First-principles data

1. α-cristobalite SiO2(101) with 4.9 single silanols per nm², band of the Si-O stretch of O bonded to Hf and Si (mixed with the symmetric Hf-O stretch of O bonded to Hf and Si; the higher in wavenumber of 2 such; one mode per cell) at the reacting site after the step Hf-O-H* + SiCl4 → Hf-O-SiCl3* + HCl (earlier: HfCl4 binds at O-H and loses Cl as HCl, then H2O replaces the grafted group's Cl with OH, releasing HCl (three times)), 1.6 nm² cell: r2SCAN+rVV10 (remark: the product may have lower forms) ⟨d⟩ of the stretching bonds 1.608 Å, interatomic force constant along the bond axis, from the Cartesian Hessian 26.8 eV/Å², contribution of the assigned motion to the band 52 %
2. otherwise H-covered Si(110), band of the Si-H stretch of SiH3 bonded to Si (one mode per cell) at the reacting site before the step SiH3* → SiH* + H2(g) (at two bonded surface atoms (Si-SiH3 and Si-H)), 1.3 nm² cell: PBEsol ⟨d⟩ of the stretching bonds 1.496 Å